Calculated properties

Task: estimate the PBEsol result for an Al-on-Zn substitution (next to 1 W, 5 Zn and 8 Zr) in Zr4WZn3 [P4/mmm, #123] (1 in 12).
Answer: N(E) within ~0.4 eV of E_F 0.671 states/eV per atom

Q: What does r²SCAN give for a Hf-on-Zr substitution in ZrTa2AlC2 [P63/mmc, #194] (1 in 8)?
A: The N(E) within ~0.4 eV of E_F is 0.268 states/eV per atom.

Task: estimate the SG4 result for CdHg3Sn2Si2P8 [C2].
Answer: mixing enthalpy with respect to Ama2 Hg2SnSiP4 and Ama2 Cd2SnSiP4 -0.355 meV per atom

Q: What does r2SCAN+rVV10 give for the (001) surface of lead zirconium oxide [P21/c, #14] (11.3 Å film)?
A: The calculated bandgap energy is 3.49 eV.

Q: What does LDA give for Ga2SeTe2 [Cc]?
A: The electron band mass is 0.14 m_e.

Q: What does SOGGA give for a neutral Nb-on-Ta antisite defect in TaNb6In [Pm-3, #200] (32-atom cell, from the pure elements) (remark: doubtful: it includes the strain energy of another functional's geometry)?
A: The defect formation enthalpy ΔH_f is 0.15 eV.

Task: estimate the DD-r2SCANH result for Ag6Mo2O7F3Cl [P3m1, #156].
Answer: calculated largest gap near E_F 3.873 eV and calculated HOMO-LUMO energy gap ΔE_HL 3.873 eV

Task: estimate the PBEsol result for SrPb2F6 [Immm, #71].
Answer: lowest zone-center optical phonon frequency (negative if imaginary) 54.64 cm^-1

Task: estimate the r²SCAN result for the (010) surface of InAlBSb3 [Imm2, #44] (4.2 Å film).
Answer: average nearest-neighbour interatomic distance 2.454 Å, extent of the slab's atomic coordinates along the surface normal 5.530 Å and smallest interatomic separation 2.194 Å

Q: What does HISS give for HfVSn2O8 [Immm, #71]?
A: The electron band mass is 3.04 m_e.

Task: estimate the r²SCAN result for the (101) surface of Rb2PdBr4Cl2 [I4/mmm, #139] (11.8 Å film).
Answer: valence band maximum below the vacuum level 6.39 eV

Q: What does r2SCAN+rVV10 give for a sheet of ThSe2Cl2 [C2/m, #12] (3 layers)?
A: The electron band mass is 1.41 m_e.